We ran HSE06 on calcium zinc oxysulfide(11-20) (P6_3mc) (7.5 Å film) and found that its CBM depth below vacuum is 1.98 eV.

When a (100) thin film of barium copper sulfur fluoride (about 8 Å thick, with Cl for the outermost F) is calculated with PBEsol, the CBM depth below vacuum is 2.97 eV.

When an isolated sheet of SnPt2Se6 is calculated with r2SCAN-L, the CBM depth below vacuum is 4.21 eV.

When the (110) surface of M-YTaO4 (C2/c) (14.2 Å film) is calculated with PBEsol, the CBM depth below vacuum is 1.48 eV.

We ran SOGGA on Ti3Pt2NiGe3(11-20) (P3m1) (8.2 Å film) and found that its CBM depth below vacuum is 4.11 eV.

When neutral antisite Se on the S sublattice (site 2 of 2) in a sheet of Pt3TeS4Se (36-atom cell) is calculated with HISS (remark: doubtful), the CBM depth below vacuum is 3.67 eV.

We ran LDA on the (010) surface of Ti2GeO6 (C2/c) (12.3 Å film) and found that its CBM depth below vacuum is 3.70 eV.

When Cs2PdTe2(100) (Immm) (8.1 Å film) is calculated with HSE06, the CBM depth below vacuum is 2.11 eV.

When the (010) surface of CaAl2O4 (P21/m) (9.4 Å film) is calculated with r2SCAN, the CBM depth below vacuum is 0.97 eV.

We ran HSE06 on In2PAs(100) (Pca2_1) (3.6 Å film) and found that its CBM depth below vacuum is 3.39 eV.

When a (10-11) thin film of silica (about 14 Å thick) is calculated with HISS, the CBM depth below vacuum is 3.90 eV.

We ran r2SCAN on FrAuSe(100) (Cmcm) (10.9 Å film) and found that its CBM depth below vacuum is 2.18 eV.

We ran LDA on the (010) surface of Sn2GeSi (Pm) (10.6 Å film, hydrogen-capped) and found that its CBM depth below vacuum is 3.62 eV.

When Fr2RbNbTe4(100) (I-42m) (13.8 Å film) is calculated with BEEF-vdW (remark: doubtful: the cells may differ in a second way, such as a distortion that only some of them made, so their differences needn't come from the stated change), the CBM depth below vacuum is 3.82 eV.

When InAlS2(110) (C2/m) (10.1 Å film) is calculated with r2SCAN, the CBM depth below vacuum is 4.33 eV.

We ran vdW-DF-C09 on BiGaO3(001) (P2_1/c) (7.5 Å film) and found that its CBM depth below vacuum is 2.64 eV.